crystal  case  method  remark  result
splitting of W(CO)₄(OH₂)⁺ in vacuum into neutral W(CO)₄ and the H₂O cation  -  ωB97M-V//ωB97X-D3(BJ)  not checked against measurements; far from the other functionals  fragmentation energy at 0 K 6.50 eV
monoclinic hafnia  nearest-neighbor C_O–Hᵢ pair, charge 0, spin 1/2, on the O site with 3 Hf at a mean 2.08 Å, about C1 symmetry, nucleus: Hf with 6 O at 2.03 to 2.27 Å and 1 C at 2.30 Å, 2.3 Å from the atom with the most spin  HSE06  this charge is never the stable one; the isotropic part lacks core polarization  ¹⁷⁷Hf principal hyperfine coupling constant (smallest in magnitude) 52.4 MHz; ¹⁷⁷Hf A-tensor eigenvalue of intermediate magnitude 52.6 MHz; ¹⁷⁷Hf A-tensor eigenvalue of largest magnitude 70.0 MHz
a-InGaZnO₄  Zn atom (with a share of the trapped electrons; neighbours O at 2.01, 2.02, 2.20 and 2.35 Å; nearest metal Zn at 2.38 Å; 4.31 Å from the defect) at interstitial H (charge -1; as a hydroxyl; nearest metals Zn at 2.5 Å, Ga at 2.7 Å, Zn at 2.7 Å, In at 2.8 Å and Zn at 2.8 Å)  HSE06 on r²SCAN geometries  such values missed their lab check; a learned potential made the glass; metals trap two of the electrons, and in HSE06 such forms are almost never as stable as charge +1; includes a lasting rearrangement of the glass  C_Q(⁶⁷Zn) 17.3 MHz; electric field gradient asymmetry parameter 0.23
bare Si₀.₅Ge₀.₅(100) slab whose surface dimers are buckled with p(2×2) periodicity  SiH2Cl2 adsorbed, 1.22 nm² surface unit cell  HSE06-D3(BJ)//r²SCAN+rVV10  not checked against measurements; a lower, reacted state exists; one random arrangement of the alloy  adsorption energy for molecular (undissociated) adsorption, negative if favourable -0.63 eV
H-terminated Si(111) with one H per top-layer Si atom  etch step (*Si)3SiF + HF(g) + NH3(g) → (*Si)2SiF2 + *SiH + NH3(g) (HF breaking the Si-Si back bond, with NH3 as the proton's relay), surface unit cell of 1.15 nm²  RPBE//r²SCAN+rVV10  r2SCAN+rVV10 missed its lab check on barriers; a higher saddle may lie on the way; the saddle covers only a later part of the step; the saddle covers only part of the step  energy barrier of the back reaction from the adsorbed products 1.28 eV
an isolated pair of neutral Li and Cl atoms  lowest electronic state found, relative to the separate atoms  scalar-relativistic LDA  not checked against measurements  interaction energy at a separation of 0.25 Å 853.0 eV; interaction energy at a separation of 0.3 Å 594.5 eV; interaction energy at a separation of 0.35 Å 422.3 eV; interaction energy at a separation of 0.4 Å 304.1 eV; interaction energy at a separation of 0.45 Å 222.1 eV; interaction energy at a separation of 0.5 Å 164.7 eV
trivalent silicon defect (neighbors: 2 Ge + 1 Si) near the interface of Si-lattice-matched strained Si₀.₇₅Ge₀.₂₅(001) with a HfO₂-on-SiO₂ dielectric  0.6 Å into the Si0.75Ge0.25 from interface 4, the lower (001) face of Si0.75Ge0.25 against SiO2, total charge 0, reaction: Si-H → bare Si + H in a nearby bond  r²SCAN + transition-state theory with a kT/h prefactor  one path at one site in one model; the same calculation in HSE06 missed its lab check  log10 of the forward rate constant (s⁻¹) from the ZPE-corrected barrier at 125 °C -18.1; log10 of the forward rate constant (s⁻¹) from the ZPE-corrected barrier at 400 °C -5.2; log10 of the backward rate constant in s⁻¹, including ZPE correction, at 125 °C 3.4; log10 of the backward rate constant in s⁻¹, including ZPE correction, at 400 °C 7.5
Hf₀.₅Zr₀.₅O₂ + 3.12 at.% Ca (cation basis), orthorhombic Pbca, antipolar, with 1.56% of O sites empty to balance the dopant charge  polar-phase (001) in-plane lattice, ε∥ = +2%, this phase in its lowest-energy epitaxial orientation, single quasirandom Zr₁₆Hf₁₅CaO₆₃ supercell  r²SCAN+rVV10  -  average Bader charge per Ca atom 1.59 e; average Bader charge per Hf atom 2.73 e; average Bader charge per Zr atom 2.69 e; average Bader charge per O atom -1.36 e
clean Cu(100) surface  reaction BuSH → SBu* + H* (by S-H scission; BuSH = butanethiol), A = 1.01 nm², P = 10 Pa  transition-state theory on rev-vdW-DF2//r²SCAN+rVV10  this method missed its lab check on sticking probabilities  Arrhenius activation energy Ea with the adsorbed state as initial state, T = 250 °C 0.30 eV; log10 of the forward rate constant from the adsorbed state (s⁻¹) at 250 °C 10.2; log10(k_rev/s⁻¹) at 250 °C 1.0; log10 of the reactive sticking coefficient at 250 °C 0.0
AlN (aluminum nitride)  Cᵢ defect, charge +1, spin 1/2, about Cs symmetry, nucleus: Al with 4 N at 1.85 to 1.91 Å, 1.91 Å from the atom with the most spin  PBEsol on HSE06 geometries  the isotropic part lacks core polarization  isotropic ²⁷Al HFCC -2.92 MHz; ²⁷Al anisotropic hyperfine constant b (A∥ = a + 2b) -0.80 MHz
amorphous 5:1:6 indium-gallium-zinc oxide  nearest metal to an H on metal at an O vacancy holding one H (charge +1)  LAK on r²SCAN geometries  such values missed their lab check; a learned potential made the glass  average magnitude of C_Q(⁷¹Ga) over 4 such Ga sites 14.8 MHz; ⁷¹Ga nuclear quadrupole coupling constant C_Q (smallest absolute value, 4 sites with Ga in that position) 13.4 MHz; max abs(C_Q) of ⁷¹Ga for 4 sites with Ga as that atom 16.5 MHz; 1σ site-to-site scatter of the unsigned ⁷¹Ga quadrupole coupling C_Q (e²qQ/h) for 4 sites where the atom in question is Ga 1.5 MHz
amorphous SiO2 with 4.1 OH per nm²  reaction O-H* + Mo(PhEt)2 → O-Mo(PhEt)(PhEt·H)* (Mo(PhEt)2 = bis(ethylbenzene)molybdenum) at a full inhibitor layer of acetic acid (bound by AcOH + OH* → C2H3O2* + H2O; 3.4 per nm²), 1.45 nm² cell  optB88-vdW//r²SCAN+rVV10  not checked against measurements; a spectator ligand has slipped on or left its metal; one patch of a glass that a learned potential made; the slab has a lower form  ΔE‡ relative to the separated reactants 0.87 eV; activation barrier from the adsorbed state 1.85 eV; shift of the transition-state energy by the inhibitor, inhibited less uninhibited surface, each at its best site 1.37 eV; reaction energy from the separated reactants to the adsorbed products 0.89 eV